First-principles data

crystal & system & method & remark & core-level Cu 2p3/2 binding-energy shift (relative to the substrate's own line) [eV] \\
\hline
bare Cu2O(111) & surface Cu atom (bonded to 2 O; 0.7 Å below the adsorbate-free surface's top heavy atom) beside reacted GaMe3 (split into C2H6Ga (on O) and CH3O (with O from the slab, with no bond to the surface)), coverage 0.81 per nm² & PBEsol ΔSCF on r2SCAN+rVV10 geometries & its lab check passed, but had no case like this; another termination may be more stable; the surface is metastable, as it has a lower form; includes a rearrangement of the slab; other products may be lower; less sure for a transition metal in a compound & 0.23 \\